Within r²SCAN+rVV10, BaNdAuSe2S (Cmcm) is found to have an electron effective mass along a of 0.46 m_e, an electron effective mass m_e* along the c direction of 0.99 m_e and an electron effective mass along [010] of 1.2 m_e.
Within r2SCAN, NbRuPd (No. 12) is found to have a position of the reflectivity dip of 470 nm and a reflectivity at the bottom of the spectral dip of 59 %.
C32H30Si2 (P-1) was studied in r²SCAN+rVV10, where its average partial charge on silicon by Bader partitioning equals 2.96 e, its average partial charge on carbon by Bader partitioning equals -0.22 e and its average partial charge on hydrogen by Bader partitioning equals 0.03 e.
Pu2Rh2In (P4/mbm) was studied in r2SCAN, where its volume equals 21.3 Å³ per atom.
Ca2Pt3GeSi4 (P-4m2) was studied in r2SCAN, where its bandwidth of hyperbolic dispersion equals 0.00 eV and its average interband ε₂ between 800 and 2500 nm equals 35.
RbNaCaCl4 (No. 74) was studied in r²SCAN+rVV10, where its E_hull equals 92 meV/atom, its cohesion energy equals 3.76 eV per atom and its ρ_calc equals 2.23 g/cm^3.
Within r2SCAN, K6CdF8 (No. 225) is found to have an E_form of -2.85 eV per atom.
Within r2SCAN, Pd4GeP (No. 62) is found to have a DOS at the Fermi level of 0.29 per eV per atom.
Ta5Nb3 (No. 123) was studied in r2SCAN, where its DOS at the Fermi level equals 1.31 per eV per atom.
C14H8S4 (No. 9) was studied in r²SCAN+rVV10, where its first-order pressure coefficient of the electronic gap equals -59.0 meV/GPa, its calculated dE_g/d ln V equals 0.64 eV, its calculated derivative of the smallest direct gap with respect to ln V equals 0.66 eV and its bulk modulus equals 10.9 GPa.
Within r2SCAN, In2SnS4 (Cmcm) is found to have an elastic tensor component C11 of 124 GPa, an elastic tensor component C12 of 42.2 GPa, an elastic tensor component C13 of 46.2 GPa, an elastic tensor component C22 of 101 GPa, an elastic tensor component C23 of 47.5 GPa and an elastic tensor component C33 of 92.4 GPa.
Within HSE06, CsRb2Ca2Cl7 (No. 139) is found to have a calculated smallest direct band-gap energy E_g,dir of 6.60 eV and a calculated energy gap including spin-orbit interaction of 6.43 eV.